DFT results

[HSE06] interstitial H atom close to the interface between SiO2 and 4H-SiC(11-20), 6.8 Å into 4H-SiC from interface 1, configuration with 1 C + 1 Si neighbours in the +1 state and 4 Si neighbours in the -1 state (remark: one site in one model; its depth differs with its charge): total spin moment in charge state -1 = 0.00 Bohr magnetons, closest-neighbor bond length of the H atom, to Si, charge state -1 = 1.783 Å, IAO charge on the hydrogen atom (q = -1) = -0.31 e
[HSE06] Al vacancy near the interface of Al0.25Ga0.75N strained in-plane to the GaN(0001) lattice, Al0.25Ga0.75N side, 4.2 Å from interface 1, adjacent GaN (0001) with Ga polarity, 4 N bonded site (remark: one site in one model; the defect moves or rebonds away from this site): total spin moment in charge state +2 = 1 Bohr magnetons, R_min(N-N) across the vacancy (charge +2) = 1.41 Å, largest atomic Hirshfeld spin population, on N, charge state +2 = 0.42 Bohr magnetons
[HSE06] interstitial H near the interface of Al2O3 on In-terminated InAs(001), 0.9 Å into the amorphous Al2O3 from interface 2, the lower cation-terminated (001) face of InAs against Al2O3, bonded to 1 O at charge +1, bonded to 1 Al at charge -1 (remark: one site in one model): total spin moment in charge state +1 = 0.00 Bohr magnetons, closest-neighbor bond length of the H atom, to O, charge state +1 = 0.984 Å, IAO charge on the hydrogen atom (q = +1) = 0.38 e
[HSE06] F on N's site with added H near the interface of Si3N4 on the polar faces of GaN, 6.1 Å into the GaN from interface 1, the Ga face, (0001), of GaN against Si3N4 (remark: one site in one model): total spin moment in charge state +1 = 0.00 Bohr magnetons
[r2SCAN+rVV10] one bromine atom on free-standing monolayer hexagonal BN with a Stone–Wales defect, permeation TS, relaxed defect asymmetric about the sheet plane, one side designated upper (remark: bonds of the sheet break open; new bonds form within the sheet; the guest pulls one of the sheet's atoms from its place; the atom heals the defect): total spin magnetic moment = 1 Bohr magnetons
[HSE06] interstitial H near the a-HfO2/a-In2O3 interface, d = 2.1 Å from interface 1 into a-HfO2, bonding: 1 O (q = +1), 2 Hf + 1 In (q = -1) (remark: one site in one model): total spin moment in charge state +1 = 0.00 Bohr magnetons, closest-neighbor bond length of the H atom, to O, charge state +1 = 0.982 Å, IAO charge on the hydrogen atom (q = +1) = 0.37 e
[HSE06] cross-layer V_Te–C_Te complex in freestanding single-layer 2H-MoTe2 (remark: such sites, shapes and spins missed their lab check): total spin moment, charge state +1 = 1 Bohr magnetons, nearest-neighbour C–Mo distance in charge state +1 = 1.92 Å, C Bader charge, charge state +1 = -1.27 e, total spin moment, charge state 0 = 0.0 Bohr magnetons, nearest-neighbour C–Mo distance in charge state 0 = 1.95 Å, C Bader charge, charge state 0 = -1.24 e
[HSE06] a Si vacancy with added H near the interface of HfO2/SiO2 on Si(001), 3.0 Å into the Si from interface 1, the upper (001) face of Si against SiO2 (remark: one site in one model): total spin moment in charge state -1 = 0.00 Bohr magnetons, closest-neighbor bond length of the H atom, to Si, charge state -1 = 1.490 Å, IAO charge on the hydrogen atom (q = -1) = -0.08 e
[HSE06] an N dangling bond (backed by two Si) with O in place of the N near the interface of Si2N2O on Si(001), 0.4 Å into the amorphous Si2N2O from interface 1 (remark: one site in one model): total spin moment in charge state 0 = 0.00 Bohr magnetons, closest-neighbor bond length of the O atom, to Si, charge state 0 = 1.656 Å, IAO charge on the oxygen atom (q = 0) = -0.90 e
[HSE06] interstitial O near the a-SiO2/a-InGaZnO4 interface, d = 3.7 Å from interface 1 into a-InGaZnO4, bonding: 1 O (q = +2), 2 Ga + 1 In (q = -2) (remark: one site in one model; its depth differs with its charge): total spin moment in charge state -2 = 0.00 Bohr magnetons, closest-neighbor bond length of the O atom, to Ga, charge state -2 = 1.776 Å, IAO charge on the oxygen atom (q = -2) = -0.79 e
[HSE06+D3(BJ)] O vacancy near the a-Al2O3/SnO(001) interface, 3.8 Å from interface 2 in a-Al2O3, coordinated by 3 Al (remark: one site in one model): total spin moment in charge state +2 = 0.00 Bohr magnetons, R_min(Al-Al) across the vacancy (charge +2) = 2.97 Å
[HSE06+D3(BJ)] a Mo vacancy near the interface of amorphous SiO2 on monolayer MoS2, 3.1 Å into the monolayer MoS2 from interface 1, at a site bonded to 6 S (remark: one site in one model): total spin moment in charge state +1 = 3 Bohr magnetons, R_min(S-S) across the vacancy (charge +1) = 2.06 Å, largest atomic Hirshfeld spin population, on Mo, charge state +1 = 0.55 Bohr magnetons
[HSE06] interstitial O near the interface of monoclinic HfO2(001) on amorphous SiO2, 5.5 Å into the amorphous SiO2 from interface 1, bonded to 1 O at charge +2, bonded to 2 Si at charge -2 (remark: one site in one model; the defect moves or rebonds away from this site; its depth differs with its charge): total spin moment in charge state +2 = 2 Bohr magnetons, d_min of the O atom (bond to O, q = +2) = 1.190 Å, IAO charge on the oxygen atom (q = +2) = 0.04 e, largest atomic Hirshfeld spin population, on O, charge state +2 = 1.00 Bohr magnetons
[HSE06] (V_O + 2H) defect near the interface of orthorhombic Hf0.5Zr0.5O2(100) on an amorphous SiO2 layer, 0.6 Å into the a-SiO2 from interface 1 (remark: one site in one model): total spin moment in charge state 0 = 0.00 Bohr magnetons
[rev-vdW-DF2 on r2SCAN+rVV10 geometries] one F atom on free-standing graphene with a divacancy whose 4 rim atoms each carry one H, at its landing site: total spin magnetic moment = 0.98 Bohr magnetons
[HSE06-D3(BJ) on r2SCAN+rVV10 geometries] one N atom on free-standing graphene with a six-atom hole (one ring) whose 6 rim atoms are replaced by O, at its deepest site (remark: bonds of the sheet break open; new bonds form within the sheet): total spin magnetic moment = 1 Bohr magnetons